Simulation summary

When Ni2FeO4 (space group Fd-3m) is calculated with r²SCAN, the magnetic moment is 0.29 Bohr magnetons per atom.

When monoclinic manganese(II) metavanadate is calculated with r²SCAN+U, the magnetic moment is 0.56 Bohr magnetons per atom.

When La5Si3O13 (space group P63/m) is calculated with r²SCAN, the magnetic moment is 0.00 Bohr magnetons per atom.

We ran r²SCAN on epsilon-tricobalt nitride and found that its magnetic moment is 0.00 Bohr magnetons per atom.